compound, space group, case, method, distance from palladium to the furthest atom in its first coordination sphere [Å], strain perpendicular to the (001) plane [%]
PdSbAs, "Pmn2_1, #31", (001) plane strained biaxially by -0.8%, r²SCAN, 2.656, 0.513
LaY3Pd4O10, "Pm, #6", (001) plane strained biaxially by -1.2%, r²SCAN, 2.054, 1.439